Within LAK + Landauer transport, Mg at the Σ17 (410)[001] symmetric tilt grain boundary in fcc Cu (substitutional solute on the Cu site, 3.79 atoms nm⁻²) (remark: the same calculation in r2SCAN missed its lab check on pure metals' clean boundaries; may not be converged) is found to have an added area-specific resistance vs. the undoped boundary of 0.007 fΩ m², an AR of 0.140 fΩ m², a mean electron reflection probability of 13.7 % and an areal Landauer conductance of 0.9772 ×10¹⁵ S/m².
YIr2Si2 [I4/mmm] was studied in RPBE (remark: not checked against measurements), where its ρ₀λ product along a (constant mean free path approximation) equals 21.2 ×10⁻¹⁶ Ω m², its ρλ along the c axis at constant λ equals 12.0 ×10⁻¹⁶ Ω m² and its ρλ averaged over directions at constant λ equals 16.9 ×10⁻¹⁶ Ω m².
vacant O site in amorphous In–Ga oxide (In:Ga = 1:2) (180-atom cell, configuration 5) was studied in DFT-r2SCAN (remark: a learned potential made the glass; not checked against measurements; the RPA puts such levels lower in energy), where its thermodynamic (+2/0) level measured downwards from the conduction band minimum, with the site optimized separately for each charge state equals -0.37 eV.
Within DD-RSH-CAM, substitutional Pt in C [Fd-3m] is found to have a Pt–C nearest-neighbour bond length for charge -1 of 1.86 Å, a Pt off-site displacement, q = -1 of 0.00 Å, a Pt–C nearest-neighbour bond length for charge -2 of 1.87 Å and a Pt off-site displacement, q = -2 of 0.12 Å.
the gas-phase dissociative electron attachment e⁻ + ZnH(NEt2) → ZnH + NEt2⁻ was studied in PBE0-D3(BJ)//ωB97X-D3(BJ) (remark: not checked against measurements), where its thermodynamic threshold (T = 0 K) equals 2.31 eV.
The reaction Si2H6(g) → Si2H5* + H* (dissociative adsorption; Si2H5 goes to the Ge atom and H to the Ga atom) at the two atoms of one dimer (bare Ge and bare Ga) on clean (001) surface of germanium with 2×1 periodicity (slab model with a 2.56 nm² lateral cell) was studied in r²SCAN+rVV10, where its ZPE correction to the activation barrier, relative to the adsorbed state equals -0.03 eV, its zero-point energy correction to the transition-state energy relative to the separated reactants equals -0.02 eV, its ZPE contribution to the adsorption energy of the precursor state before reaction equals 0.02 eV and its ZPE(product) − ZPE(separated reactants) equals 0.00 eV.
Within optB88-vdW//rev-vdW-DF2, cyclo[CH(SiH3)CHCHCHCH](ads) → C5H5(ads) + SiH3(ads) over Si-terminated Mo3Si (110) (remark: the same calculation in rev-vdW-DF2 missed its lab check) is found to have a forward barrier Ea,fwd, referenced to the adsorbed reactant of 0.37 eV and a saddle-point energy with respect to the gaseous reactant of -1.48 eV.
Within DFT-r2SCAN, Re on Hf's site in monoclinic HfO2 [P21/c] (in its lowest form at each charge) (remark: not checked against measurements) is found to have a trace of the relaxation volume tensor for q = +1, EF at the VBM of -5.5 Å^3 and a charge-state +1 relaxation volume, Fermi level pinned to the conduction band edge of -4.6 Å^3.
Within B2GP-PLYP-D3(BJ)//ωB97X-D3(BJ), the gas-phase dissociation Se(OH)(OEt) → Se(OEt) + OH (remark: not checked against measurements) is found to have a bond dissociation energy D_0 of 2.80 eV.
gaseous CrF3⁺ (triplet, cation of: chromium trifluoride) was studied in ωB97X-D3(BJ), where its centre-to-ligand Cr–F distance equals 1.653 Å and its θ(F–Cr–F) equals 120 deg.
The etch step CHF3(g) → CHF2 (on 1 Pd) + F (on 3 Pd) (CHF3 breaking its C-F bond) on bare Pd(111) (1.05 nm² cell) was studied in rev-vdW-DF2//r²SCAN+rVV10 (remark: not checked against measurements; its electronic state is in doubt), where its forward activation barrier starting from the adsorbed reactant equals 1.96 eV, its relative energy of the transition state, with the separated reactants as zero equals 1.78 eV, its reverse activation barrier, Ea,rev equals 1.26 eV and its effective activation energy Ea,eff (largest uphill climb from any state to a later one) equals 1.96 eV.
The etch step (*Si)SiH3 + H2O(g) → *SiH + SiH3(OH)(g) (H2O breaking the last Si-Si back bond) on Si(111) with one H bonded to every outermost Si atom (periodic surface cell, 1.15 nm² in area) was studied in r²SCAN+rVV10, where its interatomic Si-O distance in the activated complex (bond made by the reaction) equals 1.82 Å, its interatomic Si-H distance in the activated complex (bond made by the reaction) equals 2.14 Å, its interatomic O-H distance in the activated complex (bond cleaved by the reaction) equals 1.04 Å, its Si-Si interatomic distance at the saddle point, a bond the reaction breaks equals 2.94 Å and its lower bound on the imaginary-mode wavenumber of the transition state equals 294 cm^-1.
[Co(NH3)(H2O)5]³⁺(aq) (singlet with an octahedral ligand arrangement) was studied in B3LYP-D4/C-PCM with no outer waters, where its bond length d(Co–N_ammonia) equals 1.915 Å, its distance from Co to the nearest coordinated water oxygen equals 1.917 Å and its longest Co–water bond distance equals 1.955 Å.
Within r²SCAN+rVV10, an isolated slab with 3 metal-atom layers built from bulk P42/nmc Hf0.5Zr0.5O2 in the (100) orientation (indices defined for lattice constants 3.6, 3.6, 5.2 Å, hafnium and zirconium occupying alternate planes, nothing adsorbed) (remark: not checked against measurements; the film left that phase as it relaxed, and what it became depends on the search; the k-mesh can miss a band edge) is found to have an ionisation energy on the higher-vacuum-level side of 7.04 eV, a surface ionization potential on the side where the vacuum level lies lower of 6.94 eV, an electron affinity χ on the side with the higher vacuum level of 3.02 eV, a lower-vacuum-level-side electron affinity of 2.92 eV and a calculated VBM–CBM gap (counting any surface states) of 4.02 eV.
gas-phase ligand exchange between Ir(acac)(CO)2 and SiCl4 forming IrCl(CO)2 and SiCl3OC(CH3)(CHC(CH3)(O)) (acac: acetylacetonate) was studied in r²SCAN-D4//ωB97X-D3(BJ) (remark: not checked against measurements), where its relative enthalpy ΔH of the singlet TS in step 1 of 2 at 298 K (separated reactants as zero) equals 97.4 kJ/mol.
P on Cu's site in CuAl2 [I4/mcm] was studied in PBEsol + defect scattering theory (remark: not checked against measurements), where its direction-averaged residual resistivity per atomic percent in the dilute limit equals 5.31 μΩ cm per at.%.
the first transition state in the aqueous cleavage of the Si-Si bond of SiH(SiH3)2-SiH3 (a cluster model of silicon) by HF2⁻ (3 further explicit waters, etchant at 1 mol/L, associative path; at this point: Si-F forms and 2 H transfers) was studied in B3LYP-D4/C-PCM, where its Si–Si distance to the leaving group equals 2.433 Å, its magnitude of the imaginary wavenumber equals 134 cm^-1, its d(Si–F) of the forming bond equals 2.090 Å and its angle between the forming bond and the leaving-group bond equals 175 deg.
Si in place of one Ti atom 5.1 Å below the Si/Ti-terminated Ti5Si3(0001) surface (Si does not stay on-site when relaxed) was studied in BEEF-vdW on rescaled rev-vdW-DF2 geometries (remark: the same calculation in rev-vdW-DF2 missed its lab check on pure metals), where its E_f(Si_Ti) with respect to solid Si and Ti equals 2.34 eV.
a regular Si atom (as a self-trapping site) near the interface of HfO2/SiO2 on Si0.75Ge0.25(001) strained to Si (0.9 Å into the amorphous SiO2 from interface 3, the second interface of SiO2 with HfO2, at a site bonded to 4 O) was studied in DFT-HSE06 (remark: one site in one model), where its net spin magnetic moment in charge state 0 equals 0.00 μ_B.
Hg at the Zr position in m-ZrO2 (spin-polarized, total moment 1 μB at charge state -3 and 0 μB at charge state -4) was studied in HISS (remark: one charge is never the lowest (negative U); it has rearranged away from the named sites; the host also self-traps holes; such barriers missed their lab check, and real ones can be far lower), where its Marcus hole-capture barrier, q = -4 equals 1.35 eV.
the aqueous cleavage of the Si-O bond of Si(CH3)3-OSiH3 (a cluster model of a low-k organosilicate) by H2O2 (keeping its O-O bond) (3 further explicit waters, etchant at 1 mol/L, associative path) was studied in LC-ωPBE-D3(BJ)/SMD//B3LYP-D4 (remark: this method missed its lab check; the change with temperature is unreliable), where its common logarithm of the transition-state theory (TST) rate per bond per second in 1 molar etchant at 80 °C equals -9.6.
An O atom (bonded to 1 In, 1 Ga and 2 Zn; to 1 In, 1 Ga and 1 Zn without the defect; 3.58 Å from the defect) at interstitial H (charge +1; as a hydroxyl; nearest metals Zn at 2.5 Å, Zn at 2.5 Å, In at 2.6 Å, In at 2.8 Å and In at 3.1 Å) in amorphous InGaZnO4 was studied in DFT-r2SCAN (remark: such values missed their lab check; a learned potential made the glass; includes a lasting rearrangement of the glass), where its ¹⁷O quadrupole coupling constant (C_Q) equals -2.81 MHz and its EFG asymmetry parameter η equals 0.56.
Within HSE06 ΔSCF, an added N atom (bonded to 3 Si at 1.78 to 1.79 Å; 4.0 Å into the 4H-SiC from the interface at the Si face (0001) of 4H-SiC) at a C vacancy with 3 N in place of 3 Si beside it (charge +3; 3.7 Å into the 4H-SiC from the interface at the Si face (0001) of 4H-SiC) in a stack of SiO2 on the polar faces of 4H-SiC (remark: atoms' shifts narrowly missed their lab check; one small model of the interface; includes a wider rearrangement of the stack; atoms move off their sites) is found to have a binding-energy separation between the N 1s core level and the 4H-SiC VBM (calibrated with one measured line) of 396.82 eV.
the Al3Sc film grown by thermal ALD from successive ScI3, Al(CH3)2Cl and H2 exposures, in that order, on Al/Sc-terminated Al3Sc(111) (doses: 10 Pa for 2 s then 100 Pa for 10 s then 100 Pa for 10 s, with 5 s purges) was studied in a mean-field microkinetic model on RPBE//rev-vdW-DF2 (worse than guessing on published processes) (remark: this model missed its lab check; saturation is unsure, as dense layers rebuild the surface; etching, with solid C favoured; that may be false, as this functional puts deposition too far uphill; not yet steady; etching may be this functional's error), where its net Al gain per ALD cycle at a substrate temperature of 200 °C equals -0.81 atoms/nm² and its net Sc gain per ALD cycle at a substrate temperature of 200 °C equals -0.27 atoms/nm².